{"formula": "gas-phase reaction Al(NMe2)3 + H2S → Al(NMe2)2(SH) + HNMe2", "xc": "transition-state theory on r2SCAN-D4//PBE0-D3(BJ)", "remark": "not checked against measurements; the reactants first form a complex; the barrier from the reactants' complex may be much higher", "log10 of the rate per molecule in s⁻¹ under 100 Pa of the co-reactant (200 °C)": 5.2, "log10 of the rate per molecule in s⁻¹ under 100 Pa of the co-reactant (300 °C)": 4.7, "log10 of the rate per molecule in s⁻¹ under 100 Pa of the co-reactant (400 °C)": 4.4}
{"formula": "gas-phase reaction WOBr4 + NH3 → WOBr3(NH2) + HBr", "xc": "transition-state theory on ωB97M(2)//ωB97M-V", "remark": "not checked against measurements; the program warned about an electronic state; the barrier from the reactants' complex may be much higher", "log10 of the rate per molecule in s⁻¹ under 100 Pa of the co-reactant (200 °C)": -4.5, "log10 of the rate per molecule in s⁻¹ under 100 Pa of the co-reactant (300 °C)": -3.3, "log10 of the rate per molecule in s⁻¹ under 100 Pa of the co-reactant (400 °C)": -2.5}